Computed values

At the r2SCAN level, an O atom (bonded to 1 In, 1 Ga and 2 Zn; 3.64 Å from the defect) at an O vacancy holding one H (charge +1; as H on metal; the missing O was bonded to 1 In, 1 Ga and 2 Zn; nearest metals Ga at 2.0 Å, Zn at 2.2 Å, Zn at 2.4 Å, In at 3.0 Å and Ga at 3.1 Å) in amorphous InGaZnO4 (remark: such values missed their lab check; a learned potential made the glass) shows a ¹⁷O quadrupolar coupling constant C_Q of 3.13 MHz and an asymmetry ηQ of the quadrupole coupling tensor of 0.11.
At the transition-state theory on HSE06-D3(BJ)//r2SCAN+rVV10 level, the reaction Si-H* + BuSH → Si-SBu* + H2 (BuSH = butanethiol) on Si-H-terminated α-cristobalite SiO₂(101) (4.9 groups/nm²) (1.63 nm² cell, gas at 10 Pa) (remark: r2SCAN+rVV10 missed its lab check on sticking probabilities) shows an Arrhenius activation energy for reaction from the adsorbed state (250 °C) of 1.94 eV, a log10 of the forward rate constant from the adsorbed state (s⁻¹) at 250 °C of -7.0, a log10 of the rate constant of the reverse reaction in s⁻¹ at 250 °C of -14.4 and a log10 of the reactive sticking coefficient at 250 °C of -19.9.
At the transition-state theory on r2SCAN+rVV10 level, the reaction Hf(NO3)4 → HfN4O12* (with its ring open) at a full inhibitor layer of aniline (bound by aniline → C6H6N* + ½ H2; 1.9 per nm²), less one molecule per cell, on clean Ru(0001) surface (1.57 nm² cell, gas at 10 Pa) (remark: not checked against measurements; from a constrained structure, not a true saddle; other bonds change too; with estimated vibrations) shows a log10 of the rate constant of the reverse reaction in s⁻¹ at 250 °C of -20.7.
According to r2SCAN+rVV10, the etch step *Hf + *OH + HF(g) + H2O(g) → *Hf-F + H2O(g) + H2O(g) (HF turning OH into H2O, with H2O as the proton's relay) on amorphous HfO₂ slab with an areal density of 6.7 OH per nm² (1.19 nm² cell) (remark: one patch of a glass that a learned potential made) has a length of the newly formed Hf-F bond in the product of 1.97 Å.
According to HSE06, the Σ5 (210)[001] symmetric tilt grain boundary in diamond-cubic Si (remark: not checked against measurements) has a work of separation per unit area of 2.96 J/m^2.